Simulation summary

a-In–Ga–Zn–O with cation ratio In:Ga:Zn = 4:2:3, In atom (bonded to 6 O; 3.71 Å from the defect) at an O vacancy holding one H (charge -1; as H on metal; the missing O was bonded to 3 In and 1 Zn; nearest metals In at 1.9 Å, In at 2.2 Å, In at 2.2 Å, In at 2.4 Å and Zn at 2.9 Å)
functional: LAK on r2SCAN geometries
remark: such values missed their lab check, which had only other elements; a learned potential made the glass; it may ionize in a larger cell; metals trap two of the electrons, and in HSE06 such forms are almost never as stable as charge +1
quadrupole coupling C_Q of ¹¹⁵In: 62 MHz